First-principles data

According to r²SCAN+rVV10, monoclinic bismuth tin fluoride BiSnF$_5$ (space group No. 4) has a calculated band gap of 4.44 eV.